First-principles data

At the HSE level, orthorhombic InGa<sub>4</sub>Te<sub>7</sub> (Pmn2<sub>1</sub>) shows a largest sphere-integrated In moment magnitude of 0.20 μ_B.